## orthorhombic ordered W0.75Mo0.25Se1.5Te0.5 [Pmm2], shear strain of +2.25% between the [010] and [001] directions
HSE06@PBE results
calculated band gap: 1.28 eV

## L10 CoPt [P4/mmm], -2.25% biaxial strain in the (001) plane
r²SCAN results
remark: doubtful
energy relative to the unstrained cell: 18.51 meV/atom

## C5H5NS3 [P-1]
rVV10 results
volume: 12.7 Å³ per atom

## Cr2MoVN4 [P3m1], P3m1 order with 9% unlike pairs
r²SCAN results
density: 7.340 g/cm³
mean distance to the nearest neighbour: 2.055 Å

## cubic LiVPtCd [F-43m]
HSE06 results
calculated smallest direct gap: 0.780 eV
shear modulus (Hill average): 42.93 GPa
Young's modulus (Hill average): 116.7 GPa
elastic constant C11: 177.4 GPa
elastic constant C12: 119.0 GPa
elastic constant C44: 55.59 GPa

## tetragonal Ti3AuIn2 [P4/mmm], cell parameters taken from Sc3AuIn2
LDA results
net moment: 0.00 μB per atom

## tetragonal SrZn3Ga [I4mm], under biaxial strain of +1.5% in the (110) plane
PET-OMAD-S (machine-learned potential) results
volume: 19.9 Å³ per atom

## rhombohedral Hf2NbMo3 [R-3m], under biaxial strain of -2% in the (0001) plane
r2SCAN+SOC results
density of states within about 0.2 eV of the Fermi level: 0.560 states/eV per atom